{"formula": "indium interstitial near the heterointerface of an amorphous HfO2 film on amorphous In3GaZn2O8", "case": "0.7 Å into the amorphous In3GaZn2O8 from interface 1, bonded to 5 O at charge +3, bonded to 1 Hf + 3 O + 1 Zn at charge +1", "xc": "r2SCAN", "remark": "one site in one model; shallow levels aren't counted", "stable defect charge from VBM to CBM of amorphous In3GaZn2O8 [e]": 3}